First-principles data

Sc6In2CN (P4/mmm) by r2SCAN -> DOS near EF (about ±0.2 eV) 0.370 states/eV per atom
La2Ir4GePb3 (P-4m2) by r2SCAN -> DOS near EF (about ±0.2 eV) 0.531 states/eV per atom